Simulation summary

Calculations on Ga on Si's site next to Mg on Si's site in 4H-SiC (P63mc) (4H polytype, charge 0, spin 3/2, on the hexagonal site of Si and the quasi-cubic site of Si, about Cs symmetry, nucleus: Si with 4 C at 1.85 to 1.88 Å, 5.02 Å from the atom with the most spin, mean of 2 alike) with DD-PBE0 on HSE06 geometries yield a Voronoi atomic spin population ρ of 0.003 electrons. Calculations on Si_Hf–C_O in ferroelectric orthorhombic hafnium oxide (charge +1, spin 1/2, on the O site with 4 Hf at a mean 2.18 Å, about C1 symmetry, nucleus: Hf with 6 O at 1.99 to 2.28 Å and 1 C at 2.35 Å, 2.35 Å from the atom with the most spin) with DD-PBE0 on HSE06 geometries (remark: the electron may be partly the host's own) yield a Voronoi atomic spin population ρ of -0.002 electrons.